Simulation summary

compound & symmetry & functional & remark & result \\
\hline
Cs2Zn3NpF12 & R-3m & r2SCAN+U & - & volume 17.4 Å³/atom \\
C12H22Cl2CoN2O12 & P-1 & r2SCAN+U+rVV10 shifted to the HSE06 gap & - & refractive index at 589 nm (at 41° from b) 1.49; refractive index at 589 nm (at 34° from a) 1.74; refractive index at 589 nm (at 24° from c) 1.87 \\
NaCaAs & F-43m & r2SCAN+rVV10 & - & energy above hull 8 meV/atom; cohesive energy 3.18 eV/atom; density 2.80 g/cm³ \\
Cs2KMnF6 & I4/mmm & r2SCAN+U & - & net moment 0.40 μB/atom \\
CoTaTe2 & P3m1 & r2SCAN+rVV10 & - & quadrupole coupling size (Ta) 803 MHz; highest NQR line (Ta) 172 MHz \\
Sc6RuGe2 & P-62m & r2SCAN meta-GGA & metallic, and in good metals electrons carry most of the heat & bulk over shear modulus 1.83; longitudinal sound speed 5.76 km/s; transverse sound speed 3.24 km/s; mean sound speed 3.60 km/s; Debye temperature 392 K; minimum lattice thermal conductivity 0.91 W/(m K) \\
Y5Zn2Te & I4/mcm & r2SCAN meta-GGA & - & sizes of spin moments (with spin-orbit coupling, Y) 0.12 μB; net spin moment (with spin-orbit coupling) 1.35 μB per formula unit \\
MgPd4Zn5 & P4/mmm & r2SCAN meta-GGA & - & volume 14.5 Å³/atom \\
BaCaMg & I4mm & r2SCAN meta-GGA & - & log moment slope with log volume 4.88; hydrostatic bulk modulus 15.7 GPa \\
Ni9Sn2Sb & P4/mmm & r2SCAN meta-GGA & - & energy of formation -0.12 eV/atom \\
Fe2Pd3Ag & P4/mmm & r2SCAN meta-GGA & - & colour CIELAB (L*) 82; colour CIELAB (a*) 1; colour CIELAB (b*) 3; colour CIELAB (C*) 4 \\
C6H6N2O4S & P2_1 & r2SCAN+rVV10 shifted to the HSE06 gap & - & onset of direct absorption at 1 per μm 4.17 eV; calculated onset above band gap 0.00 eV; onset of direct absorption at 10 per μm 4.31 eV; direct absorption at 589 nm 0.00 per μm; efficiency of an ideal solar cell 0.5 μm thick by direct absorption 0.0 % \\
Ba3Fe2MoO9 & P-3m1 & r2SCAN+U & - & bulk over shear modulus 1.97; longitudinal sound speed 6.15 km/s; transverse sound speed 3.38 km/s; mean sound speed 3.77 km/s; Debye temperature 475 K; minimum lattice thermal conductivity 1.3 W/(m K) \\
MnPd3Al4 & P4/mmm & r2SCAN meta-GGA & - & plasma frequency 5.35 eV; rms Fermi velocity 6.81 ×10⁵ m/s; resistivity times mean free path 12.5 ×10⁻¹⁶ Ω m²; lowest plasma frequency 4.25 eV; highest plasma frequency 5.82 eV; resistivity times mean free path along best axis 10.6 ×10⁻¹⁶ Ω m² \\
Cs2NaFeF6 & Fm-3m & r2SCAN+U & - & bulk over shear modulus 1.98; longitudinal sound speed 3.94 km/s; transverse sound speed 2.16 km/s; mean sound speed 2.41 km/s; Debye temperature 282 K; minimum lattice thermal conductivity 0.71 W/(m K) \\
La2CuNiO6 & P-1 & HSE06 hybrid DFT & - & calculated band gap 0.00 eV \\